{"compound": "NaCuBrI (11-20) surface", "space_group": "#156", "system": "6.5 Å film", "method": "HISS", "electron affinity (EA) [eV]": 2.32}
{"compound": "Al6C3N2", "space_group": "R-3m", "system": "F substituting for N, 1 in 8", "method": "r²SCAN+D4", "remark": "doubtful: it includes the strain energy of another functional's geometry", "substitution energy E_sub [eV]": 0.39}
{"compound": "Hf3TaSe8", "system": "V_{Se}^0 (site 1 of 4) in a sheet, 36-atom cell, from the pure elements", "method": "r²SCAN", "E_f [eV]": 2.94}
{"compound": "Ni2Cu (001) surface", "space_group": "#141", "system": "10.5 Å film", "method": "HSE06", "theoretical VBM–CBM gap [eV]": 0.00}
{"compound": "ordered VMo0.5W0.5O5", "space_group": "#81", "method": "BEEF-vdW", "remark": "doubtful", "formation energy from the elements [eV/atom]": -2.23}
{"compound": "Zr2NiAsP", "space_group": "#194", "method": "PBEsol", "V/N [Å3/atom]": 16.3}
{"compound": "HfSeTe", "space_group": "#6", "system": "P_{Se} (site 2 of 4), 1 in 8", "method": "HSE12s", "mean density of states in a window of roughly ±0.4 eV centred on EF [states/eV per atom]": 0.166}
{"compound": "Hf3Zn3N", "space_group": "#227", "system": "In_{Hf}, 1 in 12", "method": "r²SCAN+SOC", "mean density of states in a window of roughly ±0.4 eV centred on EF [states/eV per atom]": 0.514}